First-principles data

## InGa<sub>5</sub>As<sub>6</sub> (R3, no. 146)
PET-MAD-S 1.6 (machine-learned potential) results
V/N: 23.7 Å3/atom

## Na<sub>3</sub>TeO<sub>3</sub>F<sub>3</sub> (R3, no. 146), at p = 12 GPa
HSE results
V/N: 11.4 Å3/atom